Computed values

compound  space group  functional  ⟨V_Bader⟩(Cu) [Å3]  ⟨V_Bader⟩(Mn) [Å3]  ⟨V_Bader⟩(S) [Å3]
copper manganese sulfide (Cu3MnS4)  No. 121  DFT (r2SCAN)  12.9  11.9  23.0